Zn$_3$N$_2$ (C2/m) by r²SCAN => ρ$_{calc}$ 6.794 g cm⁻³, average nearest-neighbor distance ⟨d$_{NN}$⟩ 2.032 Å, lattice constant a 13.45 Å, lattice constant b 3.176 Å, lattice parameter c 7.896 Å, β (conventional cell) 102.9 degrees; vs lab value: Zn3N2 (cubic, Ia-3): density = 6.4 g/cm³ (X-ray)
Cs2GeCl2Br2 (I4/mmm) by r²SCAN => ρ$_{calc}$ 3.725 g cm⁻³, average nearest-neighbor distance ⟨d$_{NN}$⟩ 2.981 Å, lattice constant a 5.327 Å, lattice parameter c 17.88 Å, mean Ge-site bond distance (CN = 6) 2.714 Å
Ga$_2$CuPd (Fm$\bar{3}$m) by r²SCAN => ρ$_{calc}$ 9.172 g cm⁻³, average nearest-neighbor distance ⟨d$_{NN}$⟩ 2.630 Å, lattice constant a 6.074 Å, mean Ga-site bond distance (CN = 8) 2.630 Å
PtTiSi (P$\bar{6}$2m) by r²SCAN => ρ$_{calc}$ 10.13 g cm⁻³, average nearest-neighbor distance ⟨d$_{NN}$⟩ 2.492 Å, lattice constant a 6.381 Å, lattice parameter c 3.779 Å, mean Pt-site bond distance (CN = 12) 2.762 Å
Al$_4$Pt$_2$MoTa (Pmmm) by r²SCAN => ρ$_{calc}$ 10.57 g cm⁻³, average nearest-neighbor distance ⟨d$_{NN}$⟩ 2.676 Å, lattice constant a 3.622 Å, lattice constant b 3.930 Å, lattice parameter c 8.557 Å, mean Ta-site bond distance (CN = 12) 2.794 Å
CoCaF$_6$ (R$\bar{3}$m) by r²SCAN => ρ$_{calc}$ 3.784 g cm⁻³, average nearest-neighbor distance ⟨d$_{NN}$⟩ 1.928 Å, lattice constant a 6.925 Å, lattice parameter c 6.751 Å, mean Ca-site bond distance (CN = 12) 2.613 Å
cubic VN by PBEsol => ρ$_{calc}$ 6.370 g cm⁻³, average nearest-neighbor distance ⟨d$_{NN}$⟩ 2.038 Å, lattice constant a 4.076 Å, mean V-site bond distance (CN = 6) 2.038 Å; vs lab value: density = 6 g/cm³, a = 4.139 Å (face centred cubic)
Sc$_2$H$_2$FBr$_3$ (P3m1) by HSE06+D3 => ρ$_{calc}$ 4.204 g cm⁻³, average nearest-neighbor distance ⟨d$_{NN}$⟩ 2.324 Å, lattice constant a 3.496 Å, lattice parameter c 13.09 Å, mean F-site bond distance (CN = 6) 2.305 Å
GaAl$_2$Zn$_3$Y$_3$La$_3$ (Imm2) by r²SCAN => ρ$_{calc}$ 5.522 g cm⁻³, average nearest-neighbor distance ⟨d$_{NN}$⟩ 3.165 Å, lattice constant a 5.216 Å, lattice constant b 15.67 Å, lattice parameter c 7.381 Å, average distance from Al to its 8 nearest neighbors 3.206 Å
CdCu$_2$SiSe$_2$Te$_2$ (C2) by HSE06 => ρ$_{calc}$ 5.563 g cm⁻³, average nearest-neighbor distance ⟨d$_{NN}$⟩ 2.447 Å, lattice constant a 12.79 Å, lattice constant b 5.967 Å, lattice parameter c 5.948 Å, β (conventional cell) 116.4 degrees
HfZrHg2 (P4mm) by r²SCAN => ρ$_{calc}$ 13.00 g cm⁻³, average nearest-neighbor distance ⟨d$_{NN}$⟩ 3.006 Å, lattice constant a 3.663 Å, lattice parameter c 6.387 Å, mean Hg-site bond distance (CN = 14) 3.234 Å
Zn$_2$Cd$_2$MgO$_5$ (R3m) by r²SCAN => ρ$_{calc}$ 5.672 g cm⁻³, average nearest-neighbor distance ⟨d$_{NN}$⟩ 2.002 Å, lattice constant a 3.338 Å, lattice parameter c 41.86 Å, mean O-site bond distance (CN = 4) 2.066 Å